Crystal & Space group & Functional & Result & measured \\
\hline
Co3C2O10Se2 & #12 & r2SCAN+U & ρ 4.12 g/cm3; E_hull (compound itself excluded from the hull) 102 meV/atom & - \\
TmSb & Fm-3m & r2SCAN+rVV10 & ρ 8.59 g/cm3; density of states at the Fermi energy 0.112 per eV per atom & - \\
TaCaN2 & #227 & r²SCAN & ρ 8.63 g/cm3; E_hull (compound itself excluded from the hull) 31 meV/atom; cohesive energy 6.30 eV per atom; density of states at the Fermi energy 0.22 per eV per atom & - \\
Ga2Ni2Ge2O9 & #165 & r2SCAN+U & ρ 6.32 g/cm3; E_hull (compound itself excluded from the hull) 68 meV/atom & - \\
cubic NbC & - & r²SCAN & ρ 7.74 g/cm3; E_hull (compound itself excluded from the hull) 5 meV/atom; cohesive energy 7.66 eV per atom; density of states at the Fermi energy 0.35 per eV per atom & density = 7.85 g/cm³ (face-centred cubic), cohesive energy = 384 kcal/mol \\
ZrSiO & #129 & GGA-PBEsol & ρ 5.76 g/cm3; E_hull (compound itself excluded from the hull) 252 meV/atom; density of states at the Fermi energy 0.21 per eV per atom & - \\
Ac2O3 & #164 & r²SCAN & ρ 9.09 g/cm3; E_hull (compound itself excluded from the hull) -463 meV/atom; cohesive energy 6.70 eV per atom & density = 9.19 g/cm³ (hexagonal La2O3 type, X-ray diffraction) \\
K3Pb5ThF17 & P1 & r²SCAN & ρ 6.62 g/cm3; E_hull (compound itself excluded from the hull) 18 meV/atom; cohesive energy 4.48 eV per atom & - \\
Os2RuHf3 & #65 & r²SCAN & ρ 16.59 g/cm3; E_hull (compound itself excluded from the hull) 0 meV/atom; cohesive energy 7.77 eV per atom; density of states at the Fermi energy 0.14 per eV per atom & - \\
CsRbHfWO9B2 & #33 & r²SCAN & ρ 5.99 g/cm3; E_hull (compound itself excluded from the hull) 72 meV/atom; cohesive energy 6.26 eV per atom & - \\
Ge7AsTe6 & #148 & revTPSS & ρ 6.44 g/cm3; density of states at the Fermi energy 0.40 per eV per atom & - \\
Zn6Cu6Ge & #139 & r²SCAN & ρ 8.42 g/cm3; E_hull (compound itself excluded from the hull) 67 meV/atom; cohesive energy 2.81 eV per atom; density of states at the Fermi energy 0.24 per eV per atom & - \\